When Ga2AlBAs4 [P3m1] is calculated with HSE06, the enthalpy of formation is -0.2 eV per atom.